First-principles data

| crystal | space group | system | theory | remark | result | lab value |
|---|---|---|---|---|---|---|
| BiSnNi2 | P3m1 | - | PBEsol | - | average DOS within approximately ±0.4 eV of the Fermi level 0.539 states/eV per atom | - |
| W12MoNb2Ta | Fmmm | P = 4 GPa | HSE06 | - | average DOS within approximately ±0.4 eV of the Fermi level 0.328 states/eV per atom | - |
| SbB7P6As2 | P3m1 | - | GFN1-xTB (tight binding) | - | average DOS within approximately ±0.4 eV of the Fermi level 0.087 states/eV per atom | - |
| V2CsS2O | P4/mmm | - | r2SCAN | - | average DOS within approximately ±0.4 eV of the Fermi level 0.301 states/eV per atom; Voigt–Reuss–Hill shear modulus 41.87 GPa; Hill-averaged Young's modulus 101.8 GPa; largest local spin magnetic moment μ_spin 1.735 μ_B; Voigt-Reuss-Hill Poisson ratio ν_VRH 0.215; aggregate compressional wave velocity VP 5.132 km s⁻¹ | - |
| Mn5Co6Ge | Immm | +2% uniaxial strain along [001] | r2SCAN | - | average DOS within approximately ±0.4 eV of the Fermi level 0.673 states/eV per atom; spin polarization P close to the Fermi level 56.10 %; largest local spin magnetic moment μ_spin 3.163 μ_B; strain energy Es 4.568 meV atom⁻¹; stress along the uniaxial loading direction (positive for tension) 6.265 GPa | - |
| C6H8As8S8 | C2/m | P = 3 GPa | TASK | doubtful: the cells may differ in a second way, such as a distortion that only some of them made, so their differences needn't come from the stated change | average DOS within approximately ±0.4 eV of the Fermi level 0.263 states/eV per atom | - |
| SnNi2Sr2Si3 | Cm | -1.5% uniaxial strain parallel to [100] | HSE06 | - | average DOS within approximately ±0.4 eV of the Fermi level 0.316 states/eV per atom; strain energy Es 1.564 meV atom⁻¹; stress along the uniaxial loading direction (positive for tension) -1.692 GPa | - |
| W4Te7S | Pm | - | r2SCAN+rVV10 | - | average DOS within approximately ±0.4 eV of the Fermi level 0.229 states/eV per atom | - |
| Ni5PdCo3Fe3 | Pmm2 | P = 12 GPa | PBEsol | - | average DOS within approximately ±0.4 eV of the Fermi level 0.839 states/eV per atom; spin polarization P close to the Fermi level -41.81 %; largest local spin magnetic moment μ_spin 2.741 μ_B | - |
| Ir2USi2 | I4/mmm | - | rVV10 | - | average DOS within approximately ±0.4 eV of the Fermi level 0.965 states/eV per atom; largest local spin magnetic moment μ_spin 1.841 μ_B | Ir2USi2 (CaBe2Ge2 type, P4/nmm): ordered moment = 0.1 μB (for U, neutron diffraction) |
| Ti4S2Te3Se3 | Pm | on the lattice of W4S2Te3Se3 | r2SCAN+rVV10 | - | average DOS within approximately ±0.4 eV of the Fermi level 0.652 states/eV per atom | - |
| ZrW3S7Te | P3m1 | - | HSE06+D3(BJ) | - | average DOS within approximately ±0.4 eV of the Fermi level 0.104 states/eV per atom | - |
| InAlCu10 | P-62m | -1% (0001) biaxial strain | r2SCAN | - | average DOS within approximately ±0.4 eV of the Fermi level 0.268 states/eV per atom; strain energy Es 2.402 meV atom⁻¹; average of the two in-plane principal stresses (tension taken as positive) -3.136 GPa | - |
| Sn6S5 | C2/m | +1.6% uniaxial strain along [001] | MVS | - | average DOS within approximately ±0.4 eV of the Fermi level 0.267 states/eV per atom | - |
| In3Ag8 | C2/m | +3.6% shear, axes [100] and [010] | r2SCAN | - | average DOS within approximately ±0.4 eV of the Fermi level 0.268 states/eV per atom; strain energy Es 3.849 meV atom⁻¹; shearing stress (τ) 1.730 GPa | - |
| PdPt3Te8 | R-3m | fixed Pt3PdSe8 cell | LDA | - | average DOS within approximately ±0.4 eV of the Fermi level 0.447 states/eV per atom | - |
| Ir2MnMg | R-3m | - | PBEsol | - | average DOS within approximately ±0.4 eV of the Fermi level 0.598 states/eV per atom; largest local spin magnetic moment μ_spin 3.153 μ_B | - |
| NiPt2Mg | P4/mmm | antiferromagnetic order between adjacent (001) planes | mBEEF | - | average DOS within approximately ±0.4 eV of the Fermi level 0.651 states/eV per atom; largest local spin magnetic moment μ_spin 0.909 μ_B | - |
| Ga2Ca5P4 | Cmce | P = 2 GPa | r2SCAN | - | average DOS within approximately ±0.4 eV of the Fermi level 0.154 states/eV per atom | - |
| GeCoSi | Pnma | - | r2SCAN | - | average DOS within approximately ±0.4 eV of the Fermi level 0.504 states/eV per atom | - |
| Pb2Sn7Si5 | R3m | - | LDA | - | average DOS within approximately ±0.4 eV of the Fermi level 0.176 states/eV per atom | - |
| SnSiNi6Ge4 | P6/mmm | - | rVV10 | doubtful | average DOS within approximately ±0.4 eV of the Fermi level 0.576 states/eV per atom | - |
| Al3NiPt2 | Ibam | - | TM | - | average DOS within approximately ±0.4 eV of the Fermi level 0.521 states/eV per atom | - |
| IrHfSi | Pnma | - | HSE06 | - | average DOS within approximately ±0.4 eV of the Fermi level 0.408 states/eV per atom; Voigt–Reuss–Hill shear modulus 125.1 GPa; Hill-averaged Young's modulus 317.9 GPa; Voigt-Reuss-Hill Poisson ratio ν_VRH 0.270; aggregate compressional wave velocity VP 5.306 km s⁻¹; shear sound speed (polycrystalline) 2.978 km s⁻¹ | - |
| W3NbS3Se5 | P3m1 | - | r2SCAN+rVV10 | - | average DOS within approximately ±0.4 eV of the Fermi level 0.243 states/eV per atom | - |
| Hf2ZrCo4Ge2Si2 | Immm | - | r2SCAN | - | average DOS within approximately ±0.4 eV of the Fermi level 0.602 states/eV per atom; Voigt–Reuss–Hill shear modulus 116.1 GPa; Hill-averaged Young's modulus 289.1 GPa; Voigt-Reuss-Hill Poisson ratio ν_VRH 0.244; aggregate compressional wave velocity VP 6.021 km s⁻¹; shear sound speed (polycrystalline) 3.501 km s⁻¹ | - |
| Al4PdNi7 | Pm | - | PBEsol | - | average DOS within approximately ±0.4 eV of the Fermi level 0.592 states/eV per atom | - |
| Ge5Si10C | P3m1 | +1% (0001) biaxial strain | r2SCAN | - | average DOS within approximately ±0.4 eV of the Fermi level 0.056 states/eV per atom; strain energy Es 2.710 meV atom⁻¹; average of the two in-plane principal stresses (tension taken as positive) 2.187 GPa | - |
| PbSn3Au2Sr3 | P1 | ordered P1 structure with 50% unlike-atom pairs | HSEsol | - | average DOS within approximately ±0.4 eV of the Fermi level 0.323 states/eV per atom | - |
| SnW2TaS8 | P3m1 | +2% uniaxial strain parallel to [11-20] | LDA | - | average DOS within approximately ±0.4 eV of the Fermi level 0.224 states/eV per atom | - |
| Cu4Cd2S5Se | P3m1 | - | PBEsol | - | average DOS within approximately ±0.4 eV of the Fermi level 0.672 states/eV per atom | - |
| Ga2SbAs | P-6m2 | fixed Al2SbAs cell | PBEsol | - | average DOS within approximately ±0.4 eV of the Fermi level 0.416 states/eV per atom | - |